[DFT-PBE] Na3BrI2 in P-3m1, +3% biaxial (0001) strain at constant perpendicular cell length: strain energy = 5.243 meV atom⁻¹, mean in-plane stress (negative in compression) = 1.021 GPa
[DFT (LDA)] In2KCP in P4mm, (110) biaxial strain, ε = -2.25% (remark: doubtful: it relaxed to a cell whose proportions differ from the given one's by over 8%): DOS near EF (about ±0.2 eV) = 0.233 states/eV per atom, strain energy = 6.782 meV atom⁻¹, mean in-plane stress (negative in compression) = -2.092 GPa
[DFT-PBEsol] Cs2FCl in R-3m, (0001) biaxial strain, ε = +2.4%: lowest optical phonon frequency at Γ (imaginary shown as negative) = 45.62 1/cm
[SevenNet-l3i5 (machine-learned potential)] WSSe, two-dimensional crystal, +1.6% equibiaxial in-plane strain: strain energy = 7.509 meV atom⁻¹, mean in-plane 2D stress (positive = tensile) = 2.379 N/m
[DFT (r2SCAN)] ordered Cd0.25Zn0.75S0.25Se0.75 in R3m: electron band mass = 0.13 m_0
[AM05] PtVSi in F-43m: DOS near EF (about ±0.2 eV) = 0.858 states/eV per atom, avg. Fermi velocity vF = 1.474 10⁵ m/s, spin polarisation near the Fermi level = 96.89 %, maximum site-projected spin moment = 1.089 Bohr magnetons
[DFT (LDA)] VHfS3Se, two-dimensional crystal, cell parameters taken from HfSnS3Se: mean distance to the closest neighbouring atom = 2.403 Å, height difference Δz between the highest and lowest atoms = 2.772 Å, average V-site bond length (6 nearest neighbors) = 2.453 Å
[rigid-ion Morse (force field)] ordered Ba0.5Ca0.5TiO3 in Cm (remark: doubtful): atomic volume = 12.1 A^3/atom
[WC] NiPt2CoSi2 in R3m, at 3 gigapascals: DOS near EF (about ±0.2 eV) = 0.646 states/eV per atom
[DFT-PBE] ordered Mg0.5Zn0.5O in Pm, (010) biaxial strain, ε = -2%: calculated energy band gap = 1.70 eV; vs expt.: Mg0.5Zn0.5O (alloy): band gap 4.5 eV (film, metastable solid solution)
[DFT (LDA)] SnSi2Ge3 in Imm2, -3% uniaxial strain along [010], other dimensions held (remark: without LO-TO splitting): maximum zone-center phonon frequency (no LO-TO splitting) = 422 1/cm
[PBE+D3(BJ)] ordered In0.125Ga0.875Se0.5S0.5 in Cm: smallest first-neighbour distance of selenium = 2.442 Å, maximum distance from Se to its first-shell neighbors = 2.608 Å